the reaction CHCHCCCHCHC* → CCHCHCC* + C2H2* on Ir(100) by harmonic transition-state theory on rev-vdW-DF2 (remark: this method missed its lab check on barriers) -> log10 of the forward rate constant in s⁻¹ at 200 °C -0.7, log10 of the forward rate constant in s⁻¹ at 300 °C 1.7, log10 of the forward rate constant in s⁻¹ at 400 °C 3.4, lg(k_rev/s⁻¹) at 300 °C, site-normalised, unit coverages 0.5
reaction Al(CH3CH(CH2)CH3)3* → Al(CH3CH(CH2)CH3)2* + CH3CH(CH2)CH3* on Al-terminated RuAl(100) precovered with 1.9 Me-amd per nm², 1.61 nm² cell, Me-amd: N,N'-dimethylacetamidinate by harmonic transition-state theory on r2SCAN+rVV10//rev-vdW-DF2 (remark: the same calculation in rev-vdW-DF2 missed its lab check on clean surfaces' barriers; the barrier may be far too high, as the path may not begin at the reactant's lowest pose; the saddle has no imaginary mode on a rigid slab; may be too fast, as any rise to the separated fragments isn't counted) -> log10 of the forward rate constant in s⁻¹ at 200 °C 5.3, log10 of the forward rate constant in s⁻¹ at 300 °C 6.7, log10 of the forward rate constant in s⁻¹ at 400 °C 7.8
elementary step cyclo[C(CHCHO)CHCHCHCH]* + O* -> cyclo[C(CHCO)CHCHCHCH]* + OH* on the Rh(100) surface by harmonic transition-state theory on optB88-vdW//rev-vdW-DF2 (remark: the same calculation in rev-vdW-DF2 missed its lab check on barriers) -> log10 k_fwd (s⁻¹ per site, unit coverages) at 200 °C 1.7, log10 k_fwd (s⁻¹ per site, unit coverages) at 300 °C 3.6, log10 k_fwd (s⁻¹ per site, unit coverages) at 400 °C 4.9, lg(k_rev/s⁻¹) at 300 °C, site-normalised, unit coverages 3.3
H2O* → OH* + H* on Mo(110) precovered with 4.5 N(CH3)2/nm², 1.12 nm² of surface per periodic cell by harmonic transition-state theory on optB88-vdW//rev-vdW-DF2 (remark: the same calculation in rev-vdW-DF2 missed its lab check on clean surfaces' barriers; the layer rearranges into a higher form than its reference, and a lower one may exist) -> log10 of the forward rate constant in s⁻¹ at 200 °C 9.8, log10 of the forward rate constant in s⁻¹ at 300 °C 10.2, log10 of the forward rate constant in s⁻¹ at 400 °C 10.5, lg(k_rev/s⁻¹) at 300 °C, site-normalised, unit coverages -1.5
O2 dissociation (O2* → 2 O*) on Ru(0001) with 9.8 preadsorbed CO per nm², 1.02 nm² of surface per periodic cell by harmonic transition-state theory on optB88-vdW//rev-vdW-DF2 (remark: the same calculation in rev-vdW-DF2 missed its lab check on clean surfaces' barriers) -> log10 of the forward rate constant in s⁻¹ at 200 °C 12.5, log10 of the forward rate constant in s⁻¹ at 300 °C 12.6, log10 of the forward rate constant in s⁻¹ at 400 °C 12.7, lg(k_rev/s⁻¹) at 300 °C, site-normalised, unit coverages -16.2
Ni(CH2CHCH2)* → Ni* + CH2CHCH2* on the Al-terminated (100) surface of NiAl by harmonic transition-state theory on RPBE//rev-vdW-DF2 -> log10 of the forward rate constant in s⁻¹ at 200 °C 4.9, log10 of the forward rate constant in s⁻¹ at 300 °C 6.3, log10 of the forward rate constant in s⁻¹ at 400 °C 7.3, lg(k_rev/s⁻¹) at 300 °C, site-normalised, unit coverages 5.2
dissociation of adsorbed ZrHBr3 into ZrBr3* and H* on Al-terminated ZrAl3(110) (D0₂₃ structure) by harmonic transition-state theory on RPBE//rev-vdW-DF2 -> log10 of the forward rate constant in s⁻¹ at 200 °C 7.6, log10 of the forward rate constant in s⁻¹ at 300 °C 8.6, log10 of the forward rate constant in s⁻¹ at 400 °C 9.4, lg(k_rev/s⁻¹) at 300 °C, site-normalised, unit coverages 12.2
the reaction CoCl2* → CoCl* + Cl* on Co/Si-terminated CoSi(100) precovered with 6.8 CH3 per nm², 1.17 nm² cell by harmonic transition-state theory on RPBE//rev-vdW-DF2 (remark: the layer rearranges into a higher form than its reference, and a lower one may exist; the barrier may be too high, as the path starts above the reactants' lowest state) -> log10 of the forward rate constant in s⁻¹ at 200 °C 8.2, log10 of the forward rate constant in s⁻¹ at 300 °C 9.1, log10 of the forward rate constant in s⁻¹ at 400 °C 9.8, lg(k_rev/s⁻¹) at 300 °C, site-normalised, unit coverages 6.2